{"compound": "ZnB2CSi", "space_group": "Pmn21", "system": "+1.2% uniaxial strain along [100]", "method": "GGA-PBEsol", "theoretical E_g [eV]": 0.00}
{"compound": "La4O12Zr3", "space_group": "R-3", "method": "GGA-PBE", "orientationally averaged effective hole mass (harmonic average) [mₑ]": 1.183}
{"compound": "GeSe", "system": "freestanding sheet", "method": "HSEsol", "ionisation energy [eV]": 5.22}
{"compound": "Ag3Ni3Sn2", "space_group": "Pm", "system": "+1% biaxial strain in the (001) plane", "method": "GGA-PBEsol", "V/N [Å³ per atom]": 15.4}
{"compound": "CoPTa4", "space_group": "P4/mcc", "method": "GGA-PBE", "E_f [eV per atom]": -0.47}
{"compound": "HfO8Ti2V", "space_group": "P422", "system": "on the lattice of HfZrTi2O8", "method": "GGA-PBE", "magnetic moment [μ_B/atom]": 0.08}
{"compound": "Ba3Hf2O9Zr", "space_group": "Cmmm", "method": "MACE-MPA-0 (machine-learned potential)", "G_VRH [GPa]": 92.86, "E_Hill [GPa]": 232.5}
{"compound": "NiSbSn8", "space_group": "C222", "method": "r²SCAN", "remark": "doubtful", "density of electronic states g(E) within roughly 0.2 eV on either side of the Fermi level [states/eV per atom]": 0.498}
{"compound": "luzonite AlAs4Ga3", "method": "GGA-PBE", "V/N [Å³ per atom]": 23.9}
{"compound": "GeHfN8Si4", "space_group": "Pm", "system": "+0.75% uniaxial strain along [010]", "method": "GFN1-xTB (tight binding)", "V/N [Å³ per atom]": 12.2}
{"compound": "Co3PtSi4", "space_group": "R3", "method": "PET-OMat-S (machine-learned potential)", "V/N [Å³ per atom]": 11.8}
{"compound": "CdS3Zn2", "space_group": "P3m1", "system": "+3% uniaxial strain along [11-20]", "method": "GGA-PBE", "unit cell dimension a [angstrom]": 3.943, "c-axis length [angstrom]": 19.45, "D_calc [g cm⁻³]": 4.217, "avg. NN distance r_NN [angstrom]": 2.386, "minimum first-shell distance around Cd [angstrom]": 2.516, "longest center-to-vertex distance in the Cd coordination polyhedron [angstrom]": 2.556}
{"compound": "Mg4SSeTe2", "space_group": "Amm2", "method": "LDA", "orientationally averaged effective hole mass (harmonic average) [mₑ]": 0.406, "configurational energy (Pmm2 ordering taken as zero) [meV/atom]": 1.916}
{"compound": "Co4CuNi3", "space_group": "Pmmm", "method": "AM05", "density of electronic states g(E) within roughly 0.2 eV on either side of the Fermi level [states/eV per atom]": 1.190, "spin polarisation near the Fermi level [%]": -72.24, "highest spin magnetic moment among all atomic sites [μ_B]": 1.608}
{"compound": "AgRu", "space_group": "P4/mmm", "method": "GGA-PBEsol", "D_calc [g cm⁻³]": 11.61, "avg. NN distance r_NN [angstrom]": 2.615, "unit cell dimension a [angstrom]": 2.615, "c-axis length [angstrom]": 4.368, "mean distance d_avg of the 12 nearest atoms from the Ag site [angstrom]": 2.780}
{"compound": "Pb3Se4Sn", "space_group": "P4/mmm", "system": "+1.6% uniaxial strain along [110]", "method": "HSE", "theoretical E_g [eV]": 0.42}